{"compound": "bare ruthenium(0001)", "system": "reaction MoO2Cl2 → MoOCl2* + O* at a full inhibitor layer of acetylacetone (enol) (bound by Hacac → C5H7O2* + ½ H2; 2.5 per nm²), at a gas pressure of 10 Pa, in a 1.57 nm² simulation cell", "method": "transition-state theory on r²SCAN+rVV10", "remark": "not checked against measurements; the inhibitors move aside, over an unknown barrier; with estimated vibrations", "log10 of the frequency factor for reaction of the adsorbed molecule in s⁻¹ at 400 °C": 13.2, "log10(k/s⁻¹) from the adsorbed state at 400 °C": 7.4}
{"compound": "amorphous SiO2 with 4.1 OH per nm²", "system": "reaction O-H* + Ti(NMe2)4 → O-Ti(NMe2)3* + HNMe2 (Ti(NMe2)4 = tetrakis(dimethylamido)titanium), 1.45 nm² cell, gas at 10 Pa", "method": "transition-state theory on r²SCAN+rVV10", "remark": "this method missed its lab check on sticking probabilities; a higher saddle may lie on the way; an unconfirmed saddle; one patch of a glass that a learned potential made; the saddle may be that of another motion; the slab has a lower form; with estimated vibrations", "log10 of the frequency factor for reaction of the adsorbed molecule in s⁻¹ at 250 °C": 9.8, "log10(k/s⁻¹) from the adsorbed state at 250 °C": 10.1, "common logarithm of the rate coefficient for the reverse process (per second) at 250 °C": 10.2, "log10 of the probability of reaction per gas-surface collision at 250 °C": 0.0}
{"compound": "a-Si3N4 with 4.3 NH2/nm² and 4.3 NH/nm²", "system": "reaction BuNH2 → C4H10N* + H* (by N-H scission, opening one of the surface's Si-N bonds; BuNH2 = butylamine), at a gas pressure of 10 Pa, in a 1.16 nm² simulation cell", "method": "transition-state theory on r²SCAN+rVV10", "remark": "this method missed its lab check on sticking probabilities; its edge-sharing tetrahedra may be unusually reactive; one patch of a glass that a learned potential made; the slab has a lower form; with estimated vibrations", "log10 of the frequency factor for reaction of the adsorbed molecule in s⁻¹ at 250 °C": 13.2, "log10(k/s⁻¹) from the adsorbed state at 250 °C": -2.1}